Computed values

At the PBE0-D3(BJ) level, the gas-phase reaction Si(nBu)Cl3 → SiCl3 + nBu shows a R(Si-C_LG) in the reactant, LG = leaving group of 1.846 Å, a Wiberg-Mayer bond order to the leaving group (total) of 0.86, a relaxed force constant of the dissociating bond of 302 N/m, a q_Bader(LG), reactant (LG = leaving group) of -0.62 e and an electronic dissociation energy to unrelaxed fragments of 412 kJ/mol.
At the PBE0-D3(BJ) level, the gas-phase reaction Si(CH2Ph)(OMe)3 → Si(OMe)3 + CH2Ph shows a R(Si-C_LG) in the reactant, LG = leaving group of 1.865 Å, a Wiberg-Mayer bond order to the leaving group (total) of 0.78, a relaxed force constant of the dissociating bond of 286 N/m, a q_Bader(LG), reactant (LG = leaving group) of -0.70 e and an electronic dissociation energy to unrelaxed fragments of 408 kJ/mol.
At the PBE0-D3(BJ) level, the gas-phase reaction Si(nPr)Cl3 → SiCl3 + nPr shows a R(Si-C_LG) in the reactant, LG = leaving group of 1.847 Å, a Wiberg-Mayer bond order to the leaving group (total) of 0.86, a relaxed force constant of the dissociating bond of 302 N/m, a q_Bader(LG), reactant (LG = leaving group) of -0.62 e and an electronic dissociation energy to unrelaxed fragments of 412 kJ/mol.
According to PBE0-D3(BJ), the gas-phase reaction SiPhCl3 → SiCl3 + Ph has a R(Si-C_LG) in the reactant, LG = leaving group of 1.843 Å, a Wiberg-Mayer bond order to the leaving group (total) of 0.85, a relaxed force constant of the dissociating bond of 320 N/m, a q_Bader(LG), reactant (LG = leaving group) of -0.65 e and an electronic dissociation energy to unrelaxed fragments of 432 kJ/mol.
According to PBE0-D3(BJ), the gas-phase reaction SiMe2Cl2 → SiMeCl2 + Me has a R(Si-C_LG) in the reactant, LG = leaving group of 1.850 Å, a Wiberg-Mayer bond order to the leaving group (total) of 0.89, a relaxed force constant of the dissociating bond of 305 N/m, a q_Bader(LG), reactant (LG = leaving group) of -0.67 e and an electronic dissociation energy to unrelaxed fragments of 425 kJ/mol.
At the PBE0-D3(BJ) level, the gas-phase reaction SiMe3(CH2SiMe3) → SiMe3 + CH2SiMe3 shows a R(Si-C_LG) in the reactant, LG = leaving group of 1.877 Å, a Wiberg-Mayer bond order to the leaving group (total) of 0.88, a relaxed force constant of the dissociating bond of 273 N/m, a q_Bader(LG), reactant (LG = leaving group) of -0.71 e and an electronic dissociation energy to unrelaxed fragments of 428 kJ/mol.
According to PBE0-D3(BJ), the gas-phase reaction SiMe3Et → SiMe3 + Et has a R(Si-C_LG) in the reactant, LG = leaving group of 1.883 Å, a Wiberg-Mayer bond order to the leaving group (total) of 0.88, a relaxed force constant of the dissociating bond of 275 N/m, a q_Bader(LG), reactant (LG = leaving group) of -0.70 e and an electronic dissociation energy to unrelaxed fragments of 403 kJ/mol.